Calculated properties

Experiment gives CdTe (4-coordinated) a bulk modulus of 42 GPa. When hexagonal cadmium telluride (started as wurtzite) is calculated with PET-OMat-S (machine-learned potential), the bulk elastic modulus is 32 GPa.
We ran revTPSS on InLaSTe (R3m) and found that its theoretical minimum vertical band gap is 1.530 eV.
We ran r2SCAN meta-GGA on IrRu (P4/mmm) and found that its density of states N(E) averaged over approximately EF ± 0.2 eV is 0.842 states/eV per atom and its Fermi-surface average of vF is 7.244 10⁵ m/s.
When PbGeP2 (R3m) is calculated with rev-vdW-DF2, the unit cell dimension a is 3.847 angstrom, the cell parameter along the c axis is 26.02 angstrom, the mass per unit volume is 5.105 g/cm3, the mean nearest-neighbour (NN) spacing is 2.425 angstrom, the min. Ge–1NN distance is 2.302 angstrom and the first-shell Ge bond distance (max.) is 2.438 angstrom.
When MnBaSb2 (I4/mmm) (+3.6% shear strain between [110] and [001]) is calculated with GGA-PBE (remark: not the ground state), the magnetic moment per atom is 1.02 Bohr magnetons per atom.
When AlGa3In2As6 (Cm) (+1.5% biaxial strain in the (001) plane, other dimensions held) is calculated with GGA-PBEsol (remark: doubtful), the energy relative to the unstrained structure is 4.907 meV/atom.
When WTiV2O8 (Pm) is calculated with WC, the E_f is -2.61 eV/atom.
When CuFe5Se6 (R-3) is calculated with MACE-MPA-0 (machine-learned potential), the bulk elastic modulus is 55 GPa.